With rev-vdW-DF2, we obtain for the reaction Rh(acac)(cod)* → Rh(CH3C(O)CHC(CH2)O)(cod)* + H* on Rh(111) precovered with 10.2 Si per nm² (1.57 nm² cell, acac: acetylacetonate, cod: 1,5-cyclooctadiene) (remark: this method missed its lab check on clean surfaces' barriers; the barrier may be far too high, as the path may not begin at the reactant's lowest pose; only an estimate, as no saddle converged) a transition-state energy referenced to the vapour-phase reactant of -2.32 eV.
Calculations on Si3H8* decomposition to SiH3SiH2* + SiH3* on an Si-terminated IrSi(011) slab with axes labelled so that b < a < c with RPBE//rev-vdW-DF2 (remark: it probably has a faster way to split; only an estimate, as no saddle converged) yield a transition-state energy referenced to the vapour-phase reactant of 0.70 eV.
Calculations on the H-transfer step from adsorbed CH3CHO to the Cu(111) surface, CH3CHO* → CH2CHO* + H* with RPBE//rev-vdW-DF2 yield a transition-state energy referenced to the vapour-phase reactant of 1.62 eV.
With RPBE//rev-vdW-DF2, we obtain for the reaction MoCl5* → MoCl4* + Cl* on Mo(110) precovered with 3.6 CH3 per nm² (1.12 nm² cell) (remark: the saddle has no imaginary mode on a rigid slab; the layer rearranges into a higher form than its reference, and a lower one may exist) a transition-state energy referenced to the vapour-phase reactant of -3.64 eV.
With RPBE//rev-vdW-DF2, we obtain for CH3CH2OH(ads) → CH3CHOH(ads) + H(ads) on Ir(111) at a F precoverage of 11.6 nm⁻² (1.03 nm² cell) (remark: any barrier to entering the layer is left out) a transition-state energy referenced to the vapour-phase reactant of -0.11 eV.
Calculations on the reaction Cu(acac)2* → Cu(acac)* + acac* on Al-terminated θ-CuAl2(001) precovered with 5.5 C2H5 per nm² (1.83 nm² cell, acac: acetylacetonate) with optB88-vdW//rev-vdW-DF2 (remark: the same calculation in rev-vdW-DF2 missed its lab check on clean surfaces' barriers; the surface itself rearranges; the layer rearranges into a higher form than its reference, and a lower one may exist; getting through the layer probably has a higher barrier; the top lies below the separated reactants or products) yield a transition-state energy referenced to the vapour-phase reactant of -1.18 eV.
With RPBE//rev-vdW-DF2, we obtain for the reaction N2* → 2 N* on Si-terminated tetragonal MoSi2(112) precovered with 9.7 N per nm² (1.24 nm² cell) (remark: the layer has a lower arrangement that the search missed; the surface itself rearranges; may include a further rebuilding of the surface) a transition-state energy referenced to the vapour-phase reactant of 1.79 eV and an ETS(covered) − ETS(clean), both relative to the gas phase of 0.10 eV.
Calculations on the reaction Al(C2H5)3* → Al(C2H5)2* + C2H5* on Al/Ni-terminated NiAl(110) with RPBE//rev-vdW-DF2 yield a transition-state energy referenced to the vapour-phase reactant of 0.42 eV.